With LDA, we obtain for the (11-20) surface plane of PtNi3Cu2Al4 (space group #156) (8.0 Å thin film) (remark: doubtful: it includes the strain energy of another functional's geometry) a surface energy σ of 1.96 J m⁻². Calculations on the (100) surface plane of Ta4Nb5 (space group #139) (14.7 Å thin film) with PBEsol yield a surface energy σ of 2.71 J m⁻². As measured, Sn (I41/amd) has a mean surface energy of 0.68 J/m² (at the melting point). With SevenNet-l3i5 (machine-learned potential), we obtain for the (001) surface plane of bct Sn (space group #139) (11.8 Å thin film) a surface energy σ of 0.22 J m⁻². Calculations on the (100) surface plane of ZrPd2Cu (space group #59) (9.1 Å thin film) with vdW-DF3-opt1 (remark: doubtful: it includes the strain energy of another functional's geometry) yield a surface energy σ of 1.85 J m⁻².